DFT results

| Crystal | Space group | Method | CBM spin splitting (G0W0+SOC, HSE06 starting point) [eV] | QP band gap Eg (G0W0/HSE06, with SOC) [eV] | Offset of the lowest unoccupied d level above the conduction band edge from HSE06-based G₀W₀ including spin-orbit coupling [eV] |
|---|---|---|---|---|---|
| Co3F8 | Cmmm | spin-polarised G0W0@HSE06 (with PBE+U's spin-orbit coupling added) | 3.38 | 3.68 | 0.00 |
| rutile MnF2 | P42/mnm | spin-polarised G0W0@HSE06 (with PBE+U's spin-orbit coupling added) | 0.00 | 7.22 | 2.71 |